DFT results

monoclinic hafnium oxide (P21/c), Si_Hf-Y_Hf, charge 0, spin 1/2, about C1 symmetry, nucleus: Hf with 7 O at 2.05 to 2.23 Å, 2.16 Å from the atom with the most spin by DD-PBE0 on HSE06 geometries (remark: a lower, rearranged state exists) -> net unpaired spin inside the atomic Voronoi polyhedron -0.004 electrons